Computed values

Task: estimate the r2SCAN-D4//ωB97X-D3(BJ) result for electron-impact cracking of Ga(OAc)2 gas to Ga(OAc)⁺ + OAc + 2e⁻ (remark: not checked against measurements).
Answer: thermochemical threshold Eth(0 K) 11.02 eV

Task: estimate the r2SCAN+rVV10//rev-vdW-DF2 result for EtCpH adsorbed on Si-terminated NiSi2(111) (EtCpH: 1-ethylcyclopentadiene) (remark: the same calculation in rev-vdW-DF2 missed its lab check).
Answer: adsorption energy E_ads (negative = bound) -1.63 eV and ΔE_form (ref. CH4(g) and H2(g)) 6.40 eV